According to HSE06 ΔSCF on r2SCAN+rVV10 geometries, a surface Al atom (bonded to F and 3 O; 1.6 Å below the adsorbate-free surface's top heavy atom) beside intact adsorbed aniline on amorphous Al2O3 with a surface fluorine density of 7.2 nm⁻² (adsorption density 0.90 nm⁻²) (remark: its lab check passed, but had no case like this; one small patch, and a learned potential made the glass; the surface is metastable, as it has a lower form; its calibration, in a metal, may not carry over; a bond of the surface opens) has an Al 2p3/2 core-level binding energy (CLBE, from the surface's pre-adsorption vacuum level, aligned to one measured peak) of 81.14 eV.
According to r²SCAN, W-site S at the commensurate tetragonal WSi2(110)/TiN(111) heterointerface, N-terminated on the TiN side (0.71 nm² of interface per solute atom, surface cell ratio 4:9, relative rotation 0.2°, residual TiN strain 1.2% / 0.4%) (remark: not checked against measurements; an idealized interface, with no sites tried inside the TiN; a lower, rearranged form isn't counted) has a fracture-surface segregation energy of a substitutional solute relative to bulk WSi2, solute on the WSi2 side (negative if bound) of -8.21 eV.
At the rev-vdW-DF2//r2SCAN+rVV10 level, tricarbonyl(trimethylenemethane)ruthenium adsorbed on a full inhibitor layer of acetic acid (bound by AcOH + OH* → C2H3O2* + H2O; 6.7 per nm²), less one molecule per cell, on amorphous HfO2 with 6.7 OH per nm² (1.19 nm² cell) (remark: not checked against measurements; one patch of a glass that a learned potential made) shows a molecular ΔE_ads (negative for binding) of -0.47 eV.
According to transition-state theory on rev-vdW-DF2//r2SCAN+rVV10, the reaction C3H8ClSi* + H2O → SiMe3Cl + OH* at a full inhibitor layer of chlorotrimethylsilane (bound by SiMe3Cl → SiC3H8Cl* + ½ H2; 1.9 per nm²) on clean Ru(0001) surface (1.57 nm² surface unit cell, gas-phase pressure of 10 Pa) (remark: r2SCAN+rVV10 missed its lab check on layers' densities and losses; a barrierless path may exist; some of the layer's molecules broke further as it was packed; the loss may only thin the layer; the reference surface relaxed to a lower form; the surface rearranged as it relaxed) has a log10 of the net rate per site in s⁻¹ at 150 °C, ignoring competing reactions of -9.0, a log10 of the net rate per site in s⁻¹ at 250 °C, ignoring competing reactions of -7.1, a log10 of the net rate per site in s⁻¹ at 350 °C, ignoring competing reactions of -5.8 and a log10 of the net rate per site in s⁻¹ at 450 °C, ignoring competing reactions of -4.9.
According to r2SCAN+rVV10, a freestanding TiO2 thin film with (001) surfaces and 3 cation layers derived from the orthorhombic α-PbO2-type structure (Pbcn) (indices based on a 4.5 × 5.5 × 4.9 Å unit cell, bare surfaces) (remark: not checked against measurements; the k-mesh can miss a band edge) has a depth of the bulk conduction band minimum below the mean vacuum level of the two faces of 4.45 eV.
At the transition-state theory on optB88-vdW//r2SCAN+rVV10 level, the reaction Ru(tmm)(CO)3 → Ru(tmm)(CO)2* + CO* (Ru(tmm)(CO)3 = tricarbonyl(trimethylenemethane)ruthenium) at a full inhibitor layer of acetylacetone (enol) (bound by Hacac → C5H7O2* + ½ H2; 2.7 per nm²) on clean Cu(111) surface (1.48 nm² surface unit cell, gas-phase pressure of 10 Pa) (remark: not checked against measurements; from a constrained structure, not a true saddle; the inhibitors move aside, over an unknown barrier; the top may be a constrained point on the way into the layer; with estimated vibrations) shows an Arrhenius activation energy of the reaction from the adsorbed state at 250 °C of 0.94 eV, a decadic logarithm of the rate coefficient in s⁻¹ for reaction out of the adsorbed state at 250 °C of 3.0, a log10 kr (reverse reaction, kr in s⁻¹) at 250 °C of 2.8 and a log10 of forward reaction events per site per second at 250 °C, disregarding the reverse reaction of -6.7.
According to HSE06, the Li_{Al} defect in wurtzite AlN (P63mc, #186) (minimum-energy configuration at every charge state) (remark: not checked against measurements) has an E(-1/0) - E_VBM of 1.08 eV, a pressure coefficient of the (0/-1) charge transition level with respect to the valence band edge of -5 meV/GPa and a ∂(E_CBM − ε(0/-1))/∂P of 49 meV/GPa.
At the transition-state theory on r2SCAN+rVV10 level, the reaction Si-Si + HF → Si-F + H-Si of one molecule with one Si-Si bond in amorphous H12Si108 (a-Si:H, 10 at.% H) (one 2.49 Å Si–Si′ bond selected for low TS energy, attacked Si with 4 Si nearest neighbors, leaving Si′ with 4, ∠Si–Si′–Si = 82°, 111°, 132° from this bond) (remark: not checked against measurements; a learned potential made the glass; other bonds change too; some cells of the glass have a lower form; the highest of 2 saddles; no tunnelling or back reaction) shows a log10 of the reaction rate per bond in s⁻¹ at 400 °C, in equilibrium with the gas at 1 bar of 2.4 and a log10 of the reaction rate per bond in s⁻¹ at 900 °C, in equilibrium with the gas at 1 bar of 4.2.
According to rev-vdW-DF2, phosphorus replacing one silicon atom in the topmost atomic plane of the cobalt/silicon-terminated (110) surface of CoSi2 (remark: this method missed its lab check on pure metals) has a substitutional impurity formation energy (μ_P set by gaseous PH3 minus 3/2 H2, μ_Si by bulk solid Si) of -0.69 eV and a segregation energy ΔE_seg referenced to a like site 3.8 Å beneath the surface (negative values favour this site) of -0.49 eV.
At the r2SCAN-D4//ωB97X-D3(BJ) level, the dissociative attachment process e + PH2(SH) → H + PH(SH)⁻ in the gas phase (remark: not checked against measurements) shows an Eth (thermochemical, 0 K) of 1.84 eV.
According to CCSD(T)//ωB97X-D3(BJ), gaseous CH3 (name: methyl radical) has an ionization energy (adiabatic) of 9.81 eV and an adiabatic electron affinity EA_ad of 0.05 eV.
According to ωB97X-D3(BJ), gaseous LuCl3 (name: lutetium trichloride) has a zero-point energy correction of 0.079 eV.